Simulation summary

crystal, symmetry, system, theory, remark, result
non-crystalline In–Ga–Zn oxide with [In]:[Ga]:[Zn] = 1:4:1, -, "O atom (neighbours Zn at 1.84 Å (which has 4 O), Ga at 1.92 Å (5 O), Ga at 1.93 Å (5 O); 2.4 Å from the defect) at interstitial H (charge -1; as H on metal; nearest metals Ga at 1.6 Å, Ga at 2.5 Å, In at 2.7 Å, Ga at 2.9 Å and Ga at 3.4 Å)", LAK on r2SCAN geometries, such values missed their lab check; a learned potential made the glass; usually not the lowest form at this charge, ¹⁷O quadrupole coupling constant (C_Q) 5.01 MHz; η_Q 0.23
HCl on the clean rutile TiO2(110) surface, -, "coverage 0.87 per nm², reacted: split into Cl (on Ti) and H (on O), 1 Cl-H bond opened", ωB97M-V//r2SCAN+rVV10, not checked against measurements; depends on the slab's thickness, reactive adsorption energy from the gas (negative if exothermic) -1.55 eV
gas-phase reaction Te(NEtMe)2 → TeH(NEtMe) + MeN=CHMe, -, -, CCSD(T)//PBE0-D3(BJ), not checked against measurements, one-step activation enthalpy at 298 K 184.1 kJ/mol
Ruddlesden-Popper form of Ba3Ti2O7, -, "stress-free, space group Fmm2, the ideal Ruddlesden-Popper cell's axes a ≤ b", LDA, the same calculation in PBEsol on the r2SCAN+rVV10 structure missed its lab check, a-axis high-frequency permittivity ε_∞ 5.75; relative permittivity at optical frequencies for E ∥ b 5.75; optical permittivity ε_∞ along c 5.50
hexagonal GaN, -, "fluorine incorporated on the nitrogen sublattice adjacent to tin incorporated on the gallium sublattice, charge +1, atom: N with 3 Ga at 1.93 to 1.95 Å and 1 Sn at 2.12 Å, 2.1 Å from the defect", r2SCAN ΔSCF, such values missed their lab check, "N 1s XPS chemical shift relative to the defect-free host 0.20 eV; N 1s BE shift due to initial-state effects, relative to the perfect lattice 0.35 eV; final-state relaxation contribution to the N 1s BE shift from the perfect-lattice value -0.15 eV"
the gas-phase dissociation NbOF2⁺ → NbOF⁺ + F, -, -, ωB97M-V//ωB97X-D3(BJ), not checked against measurements, ΔE_diss(0 K) 5.45 eV
amorphous In-Ga-Zn oxide (In:Ga:Zn = 2:1:3), -, "Zn atom (bonded to 4 O; 3.52 Å from the defect) at interstitial H (charge -1; as H on metal; nearest metals Ga at 1.6 Å, Ga at 2.0 Å, Zn at 2.6 Å, Zn at 3.1 Å and In at 3.3 Å)", r²SCAN, "not checked against measurements; a learned potential made the glass; usually not the lowest form at this charge; without the cell's charged background, about 0.2 eV higher per unit of positive charge; with the core hole its sign may differ", Zn 1s XPS binding energy shift (initial-state approximation) referenced to the mean of all Zn sites in the defect-free film -0.10 eV; initial-state Zn 1s core-level binding energy shift relative to the same atom in the defect-free structure -0.04 eV
non-crystalline In–Ga–Zn oxide with [In]:[Ga]:[Zn] = 5:1:6, -, "O atom (bonded to 2 In and 1 Ga; 3.64 Å from the defect) at interstitial H (charge -1; as a hydroxyl; nearest metals Zn at 2.5 Å, In at 2.6 Å, In at 2.6 Å, Ga at 2.7 Å and Zn at 2.9 Å)", r²SCAN, "such values missed their lab check; a learned potential made the glass; it may ionize in a larger cell; metals trap two of the electrons, and in HSE06 such forms are almost never as stable as charge +1", ¹⁷O quadrupole coupling constant (C_Q) 4.67 MHz; η_Q 0.32
"GB diffusion of Se in fcc Ag, Σ9 (221)[1-10] symmetric tilt boundary", -, -, r²SCAN, this method missed its lab check, E_seg relative to the most stable bulk Ag site (negative = bound) -0.33 eV
the hcp Ru(0001) / 6 atomic planes of rock-salt TiN(001) / hcp Ru(0001) junction, -, "listed from the bottom up, matched at 16:11:16 surface cells, strained by up to 2.1%, each crystal's close-packed rows turned from the last one's by 4° then 4°", LAK + Landauer transport, the same calculation in r2SCAN missed its lab check on sharp joins of pure metals; an idealized interface; a lower structure may exist, resistance-area product 2.09 fΩ m²; R̄ 78.0 %; specific Landauer conductance (per unit area) 0.3727 ×10¹⁵ S/m²
ScAl3, Pm-3m, "vacancy-mediated migration of gold, occupying the Al lattice site, associated with a missing Al atom", r²SCAN, this method missed its lab check, E_a for diffusion at constant c_v 1.17 eV
gas-phase reaction PH2(NiPr2) → PH2 + NiPr2, -, -, a collision-limit estimate on r2SCAN-D4//PBE0-D3(BJ), not checked against measurements, log10 of the upper-bound first-order rate constant (s⁻¹) in the high-pressure limit at 200 °C -6.8; log10 of the upper-bound first-order rate constant (s⁻¹) in the high-pressure limit at 300 °C -2.3; log10 of the upper-bound first-order rate constant (s⁻¹) in the high-pressure limit at 400 °C 0.9
AlTiN2, I4_1/amd, "vacancy-mediated migration of nickel, ordered compound, not a random alloy, X_N–V_N pair (X = migrating atom)", PBEsol on r2SCAN geometries, the same calculation in r2SCAN missed its lab check, E_a for diffusion at constant c_v 2.60 eV
atomic O on the Al-terminated θ-CuAl2(001) surface, -, "O coverage 1.4 atoms/nm², lowest-energy site", rev-vdW-DF2, -, largest atomic displacement in the host lattice 0.57 Å; strain energy in the host matrix 0.20 eV
gaseous GeF3(OH), -, name: trifluoro(hydroxy)germane, binary-encounter-Bethe (BEB) theory on Hartree-Fock orbitals with an ωB97M-V threshold, not checked against measurements, electron-impact total ionization cross section (TICS) at 200 eV 6.07 Å²; electron-impact total ionization cross section (TICS) at 500 eV 4.02 Å²; electron-impact total ionization cross section (TICS) at 1000 eV 2.56 Å²
"t-HfO2 (110) slab in vacuum (P42/nmc, 6 cation layers)", -, "indexed with a = 3.6 Å, b = 3.6 Å, c = 5.2 Å, coverage of 1 HF per 26 Å² on each surface", r2SCAN+rVV10, not checked against measurements; it may have no barrier to the lower form; only metastable, cation Bader charge averaged over cation layer 1 on both sides (layer 1 = outermost) 2.66 e; cation Bader charge averaged over cation layer 2 on both sides (layer 1 = outermost) 2.67 e; cation Bader charge averaged over cation layer 3 on both sides (layer 1 = outermost) 2.67 e
aqueous oxidation of the Si-H bond of Si(OSiH3)3-H (a cluster model of silicon's native oxide) by H2O2 with NH3, -, "nonconcerted oxidation, 3 additional explicit H₂O, 1 M preformed etchant complex", ωB97M-V/C-PCM//B3LYP-D4, this method missed its lab check, "ΔG(separated reactants → reactant complex) at 25 °C 43.3 kJ/mol; activation free energy from the separated reactants to the first transition state (Si–O bond formation) at 25 °C 73.0 kJ/mol; ΔG(INT) vs. separated reactants (adduct, 25 °C) 37.7 kJ/mol; relative Gibbs energy of TS2 at 25 °C (forming H–O, breaking Si–H and O–O, separated reactants = 0) 92.7 kJ/mol; Gibbs free energy of the product complex relative to the separated reactants at 25 °C -428.7 kJ/mol"
"surface reaction AlF2_ads → AlF_ads + F_ads on CoAl(110), Al/Co termination", -, -, harmonic transition-state theory on RPBE//rev-vdW-DF2, -, "log10 k_f(200 °C) in s⁻¹ 5.6; log10 k_f(300 °C) in s⁻¹ 6.8; log10 k_f(400 °C) in s⁻¹ 7.7; log10 of the site-normalized backward rate constant in s⁻¹ at unit coverages, 300 °C 11.9"
Al vacancy on Al-terminated D023 Al3Zr(112), -, "ideal bulk truncation, energetically most favorable termination", RPBE + transition-state theory with r2SCAN vibrations, the same calculation in r2SCAN missed its lab check on pure metals' adatoms; a lower path may exist, "log₁₀(D_⊥ / cm² s⁻¹) of the defect at 300 °C, perpendicular to [-110] -13.2; common logarithm of the surface mass-transport product δD (cm³/s) across [-110] in stoichiometric material at 100 °C -42.9; common logarithm of the surface mass-transport product δD (cm³/s) across [-110] in stoichiometric material at 300 °C -31.1; common logarithm of the surface mass-transport product δD (cm³/s) across [-110] in stoichiometric material at 400 °C -27.8"
Sc in place of Ga paired with Sc in place of Ga at the 180° domain wall on (21-30) in wurtzite GaN, -, "an IDB* with a kink every 2½ cells, whose step moves those kinks, charge 0, defect at (0.333, 0.667, 0) and (-0.333, 0.333, -0.5) of the non-polar parent's cell, one defect per 87 Å² of wall", LDA on r2SCAN+rVV10 geometries, not checked against measurements, "overall migration barrier of the domain wall past the defect in the easier direction 1.440 eV; overall activation energy for the domain wall to cross the defect, harder direction 1.442 eV; domain-wall propagation barrier in the absence of the defect, at equal wall area 1.146 eV"
pristine Co(0001), -, "reaction Ru(tmm)(CO)3 → C7H5O3Ru* + H* (by C-H scission; Ru(tmm)(CO)3 = tricarbonyl(trimethylenemethane)ruthenium) at a full inhibitor layer of acetic acid (bound by AcOH → C2H3O2* + ½ H2; 6.8 per nm²), in-plane cell area 1.47 nm²", rev-vdW-DF2//r2SCAN+rVV10, "not checked against measurements; an unconfirmed saddle; the inhibitors move aside, over an unknown barrier", "energy of the transition state with respect to the separated reactants 2.64 eV; energy barrier with respect to the adsorbed state 3.06 eV; shift of the transition-state energy by the inhibitor, inhibited less uninhibited surface, each at its best site 4.83 eV"
gas-phase reaction MoF6 + H2 → MoHF5 + HF, -, -, transition-state theory on ωB97M(2)//PBE0-D3(BJ), not checked against measurements, log10 of the effective first-order rate constant in s⁻¹ for 100 Pa of coreactant at 200 °C -14.8; log10 of the effective first-order rate constant in s⁻¹ for 100 Pa of coreactant at 300 °C -11.4; log10 of the effective first-order rate constant in s⁻¹ for 100 Pa of coreactant at 400 °C -9.0
adsorbed MoF3 on Si-terminated tetragonal MoSi2(112), -, -, rev-vdW-DF2, -, minimum adsorbate–surface Mo–Si distance 2.52 Å; shortest Mo_ads–Mo_surf distance 3.31 Å; minimum adsorbate–surface F–Si distance 1.75 Å; maximum Mo–F bond distance in the adsorbate 2.30 Å
non-crystalline In–Ga–Zn oxide with [In]:[Ga]:[Zn] = 2:1:1, -, "O atom (neighbours Ga at 1.89 Å (which has 4 O), In at 2.07 Å (4 O), In at 2.30 Å (6 O); 2.07 Å from the defect) at an O vacancy (charge +2; the missing O was bonded to 4 In; nearest metals In at 2.1 Å, In at 2.2 Å, In at 2.6 Å, In at 2.9 Å and In at 3.5 Å), 1 eV smearing, energy calibration from the experimental ZnO peak position", r2SCAN with a full core hole, such values missed their lab check; a learned potential made the glass, "rising-edge energy at 0.25 Mb in the O K-edge absorption spectrum 531.31 eV; intensity-weighted mean energy of the O K-edge absorption (528–548 eV) 537.96 eV; O K-edge XAS peak position (1st of 3 peaks) 533.4 eV; E_peak (O K-edge XAS, 2nd of 3 peaks) 536.9 eV; energy of the 3rd of 3 peaks in the O K-edge XAS spectrum 538.5 eV"